First-principles data

Formula & Symmetry & Method & Remark & Formation energy referenced to the P-62m phases of Ta3Ru3GeSi2 and Nb3Ru3GeSi2 [meV atom⁻¹] \\
\hline
Ta2NbRu3GeSi2 & Amm2 & AM05 & doubtful: it includes the strain energy of another functional's geometry & -1.015 \\